Computed values

Sc substituting for Zr (next to 2 Ni and 10 Si) in Zr2NiSi3 [Fmmm] (1 in 8) was studied in HSE12s+SOC, where its density of states within about 0.4 eV of the Fermi level equals 0.244 states/eV per atom.
Ag7Al [Fm-3m] was studied in HSE06 hybrid DFT (remark: doubtful), where its density of states within about 0.4 eV of the Fermi level equals 0.203 states/eV per atom.
GeHf4N2P [P-6m2] was studied in r2SCAN meta-GGA, where its density of states within about 0.4 eV of the Fermi level equals 0.314 states/eV per atom.
Ta substituting for Mo in W6Mo [Fmmm] (25% Ta) was studied in HSE06 hybrid DFT, where its density of states within about 0.4 eV of the Fermi level equals 0.335 states/eV per atom.
CoCuSi2Zr [F222] was studied in DFT (PBEsol), where its density of states within about 0.4 eV of the Fermi level equals 0.653 states/eV per atom.
Within DFT (PBEsol), a vanadium dopant on a Nb site in NbS [P-3m1] (on 1 of 18 sublattice sites) is found to have a density of states within about 0.4 eV of the Fermi level of 0.628 states/eV per atom.
Ga substituting for B (site 3 of 4) in FeCo2NiB4 [Pm] (1 in 16) was studied in OFR2, where its density of states within about 0.4 eV of the Fermi level equals 0.424 states/eV per atom.
Bi substituting for S (next to 3 Sn) in VSn3S4Se4 [P2/m] (1 in 8) was studied in r²SCAN+D3(BJ), where its density of states within about 0.4 eV of the Fermi level equals 0.216 states/eV per atom, its spin polarisation near the Fermi level equals 47.70 %, its net spin moment of the cell equals 3.074 μB and its largest spin moment on one atom equals 1.675 μB.
Within HISS, P substituting for C (next to 4 Ge) in Ge6Si5C3 [Cm] (1 in 6) is found to have a density of states within about 0.4 eV of the Fermi level of 0.105 states/eV per atom.
Within HSE06 hybrid DFT, the S_O defect (site 2 of 2) in Ba2CaO6Ru [I4/m] (on 1 of 18 sublattice sites) (remark: not the ground state) is found to have a density of states within about 0.4 eV of the Fermi level of 0.034 states/eV per atom, a spin polarisation near the Fermi level of 51.75 %, a net spin moment of the cell of 6 μB and a largest spin moment on one atom of 1.200 μB.
Within DFT (PBEsol), the Ta_Al (q = 0) defect (next to 8 Ru) in Al2IrRu3Ta2 [P4mm] (32-atom supercell) is found to have a density of states within about 0.4 eV of the Fermi level of 0.611 states/eV per atom.
Within DFT (PBEsol), a neutral Zr-on-Sn antisite in Zr5GaSn2 [C2/c] (32-atom cell) is found to have a density of states within about 0.4 eV of the Fermi level of 0.954 states/eV per atom.
PdPt2Si2 [P4/mbm] was studied in DFT-LDA, where its density of states within about 0.4 eV of the Fermi level equals 0.181 states/eV per atom.
The Mo_Nb defect (site 1 of 4) in As3Nb4P3Ta2 [Cm] (on 1 of 12 sublattice sites) was studied in HSE06 hybrid DFT, where its density of states within about 0.4 eV of the Fermi level equals 0.203 states/eV per atom.
Within DFT (PBEsol), the S_i (q = 0) defect in Ba3Nb2S7 [I4/mmm] (24-atom supercell) is found to have a density of states within about 0.4 eV of the Fermi level of 0.266 states/eV per atom.
The Si_Au (q = 0) defect in AuLaSi3Y [Fmmm] (24-atom supercell) was studied in r2SCAN meta-GGA, where its density of states within about 0.4 eV of the Fermi level equals 0.333 states/eV per atom.